WC run on H6Rb3Rh (space group Fm-3m), Sr incorporated on the Rb sublattice (Sr_Rb) (6-fold site), 1-in-12 replacement (remark: doubtful: it includes the strain energy of another functional's geometry) finished: energy of substitution = 0.72 eV